First-principles data

Compound, Space group, Method, Largest atom-resolved magnetic moment [μ_B], Volume magnetization μ0M [T], Energy of the lowest non-ferromagnetic order relative to the ferromagnetic state [meV per magnetic atom]
tetragonal CuPdO2, "P42/mmc, tetragonal", DFT-r2SCAN, 0.55, 0.00, -76